First-principles data

TeSe5 [P1], neutral Te vacancy (VTe), 30-atom cell, Te-rich / DFT-PBE / formation enthalpy: 1.28 eV
C15 CaPt2 [Fd-3m], neutral Pt vacancy (VPt), 24-atom cell, Ca-rich / DFT-PBEsol (remark: doubtful: it includes the strain energy of another functional's geometry) / formation enthalpy: 1.23 eV
Zr3CN2 [P-3m1], neutral native N interstitial (N_i), 36-atom cell, from the pure elements / AM05 (remark: doubtful: it includes the strain energy of another functional's geometry) / formation enthalpy: 2.37 eV
δ′-Ti2N, neutral H interstitial defect (H_i), 30-atom cell, Ti-rich / MACE-MPA-0 (machine-learned potential) / formation enthalpy: -0.81 eV
L10 PdPt, neutral O interstitial defect (O_i), 32-atom cell, Pt-rich / DFT-r2SCAN / formation enthalpy: 1.16 eV
HfTi5N6 [C2/m], neutral H interstitial defect (H_i), 24-atom cell, from the pure elements / vdW-DF-C09 (remark: doubtful: it includes the strain energy of another functional's geometry) / formation enthalpy: 1.95 eV
Sr2HfO4 [P42/ncm], neutral O vacancy (VO) (site 3 of 3), 28-atom cell, from the pure elements / MACE-MPA-0+D3(BJ) (machine-learned potential) / formation enthalpy: 7.00 eV
LuYCo4 [F-43m], neutral Co vacancy, 24-atom cell, from the pure elements / MACE-MPA-0 (machine-learned potential) / formation enthalpy: 1.70 eV